Computed values

TaCo2In in Fm-3m, (110) surface, 4.3 Å film / PBEsol+DMFT / largest lasting moment of a d shell in the paramagnet: 0.242 μB / largest instantaneous moment of a d shell: 1.467 μB / mass enhancement of the quasiparticles: 1.288
Sc2Mn3Fe in P63/mmc, Mg substituting for Sc, 1 in 12 / PBEsol+DMFT / largest lasting moment of a d shell in the paramagnet: 0.595 μB / largest instantaneous moment of a d shell: 2.133 μB
Mg14CrGa in P-6m2, hexagonal, neutral magnesium-site vacancy (next to 12 Mg), 32-atom cell / PBEsol+DMFT / largest lasting moment of a d shell in the paramagnet: 4.165 μB / largest instantaneous moment of a d shell: 4.252 μB
GdFeO3-type LaTiO3, hydrogen-for-oxygen substitution (4-fold site), 1 in 24 / PBEsol+DMFT / largest lasting moment of a d shell in the paramagnet: 0.527 μB / largest instantaneous moment of a d shell: 1.452 μB
Ni3GeS4 in I-42m, tetragonal, antimony-for-nickel substitution (site 1 of 2), 1 in 12 / PBEsol+DMFT / largest lasting moment of a d shell in the paramagnet: 0.280 μB / largest instantaneous moment of a d shell: 1.061 μB
CaCoOS in Cmc21, neutral H interstitial, 32-atom cell / PBEsol+DMFT / largest lasting moment of a d shell in the paramagnet: 2.794 μB / largest instantaneous moment of a d shell: 2.837 μB
TiPd2Zn3(110) in P4mm, tetragonal, 9.0 Å film / PBEsol+DMFT / largest lasting moment of a d shell in the paramagnet: 0.903 μB / largest instantaneous moment of a d shell: 1.887 μB / mass enhancement of the quasiparticles: 1.454
Pd2TeSe6 in P-31m, (0001) surface, 4.8 Å film / PBEsol+DMFT / largest lasting moment of a d shell in the paramagnet: 0.021 μB / largest instantaneous moment of a d shell: 0.974 μB